DFT results

1. TiTaNiAl5 (P4/mmm): DFT-r2SCAN volume 15.1 Å3/atom
2. Co₉Zr₂Hf (R3̄m), +2% biaxial strain in the (0001) plane, other dimensions held: DFT-r2SCAN density of states N(E) averaged over approximately EF ± 0.4 eV 1.478 states/eV per atom, E_strain 16.27 meV/atom, mean in-plane stress σ∥ (positive = tensile) 9.602 GPa
3. RhNi₃Nb₄ (Pmmm): DFT-HSE06 calculated bandgap 0.00 eV
4. In₄Au₃CuLa₂ (P4̄m2): DFT-PBEsol heat of formation -0.52 eV atom⁻¹
5. Pb4MgS3Se2 (I4mm): AM05 average electron effective mass 0.24 m_e
6. Ti6RhPd (Pm-3), on the lattice of V6RhPd: OFR2 (remark: doubtful: the average over energy may be far from the value at the Fermi level itself, and can even change the other way) density of states N(E) averaged over approximately EF ± 0.2 eV 1.200 states/eV per atom
7. CrMg3 (I4/mmm): HISS density of states N(E) averaged over approximately EF ± 0.2 eV 0.334 states/eV per atom, spin polarisation in the vicinity of the Fermi level -13.50 %, highest spin moment of any atom 4.463 μB
8. Tl₂ScYSe₄ (P2/m): TASK hole effective mass (harmonic mean over directions) 0.295 m_e
9. PtZrSSe₃ (Cm): rev-vdW-DF2 volume 22.5 Å3/atom
10. Zr3Fe2Cu (Cmmm), +2% biaxial strain in the (001) plane: DFT-PBEsol volume 16.1 Å3/atom
11. PtNp (Cmcm): DFT-r2SCAN volume 23.3 Å3/atom
12. AlFeRu₂ (Fm3̄m): PBEsol+SOC (remark: not the ground state) total magnetic moment per atom 0.75 μB/atom